compound & space group & theory & remark & result \\
\hline
CaYHf$_8$C$_3$N$_7$ & P2/m & DFT (r2SCAN) & - & energy relative to the most stable decomposition products 5 meV/atom \\
Pt$_2$In$_3$ & P-3m1 & DFT (r2SCAN) & with spin-orbit coupling & energy relative to the most stable decomposition products 52 meV/atom \\
ScTe$_2$ & P-3m1 & r2SCAN+D4 & - & energy relative to the most stable decomposition products 163 meV/atom \\
LiSrMgGaSe$_4$ & I-4 & DFT (r2SCAN) & - & energy relative to the most stable decomposition products 43 meV/atom \\
Re$_2$B$_2$C & P6$_3$/mmc & DFT (r2SCAN) & with spin-orbit coupling & energy relative to the most stable decomposition products 67 meV/atom \\
Cs$_2$Ba$_4$Sc$_{20}$Hf$_2$Ge$_6$N$_{17}$ & I4/mmm & DFT (r2SCAN) & - & energy relative to the most stable decomposition products 95 meV/atom; total density of states (TDOS) at E$_F$ 0.23 per eV per atom \\
LiGdGe30Te24Se8 & Cm & r2SCAN+rVV10 & - & energy relative to the most stable decomposition products 72 meV/atom; E$_{coh}$ 3.42 eV atom⁻¹ \\
Pb$_3$TaF$_{11}$ & Cmcm & r2SCAN+rVV10 & - & energy relative to the most stable decomposition products 9 meV/atom \\
molybdenum tetraboride (MoB$_4$) & P6$_3$/mmc & r2SCAN+rVV10 & - & energy relative to the most stable decomposition products 6 meV/atom; total density of states (TDOS) at E$_F$ 0.12 per eV per atom \\
VRe$_2$ & I4/mmm & DFT (r2SCAN) & with spin-orbit coupling & energy relative to the most stable decomposition products 52 meV/atom \\
Cs$_{18}$Ti$_4$O$_{17}$ & P-1 & DFT (r2SCAN) & - & energy relative to the most stable decomposition products 16 meV/atom \\
Ba2NiPtO6 & P21/m & r2SCAN+U & - & energy relative to the most stable decomposition products 6 meV/atom \\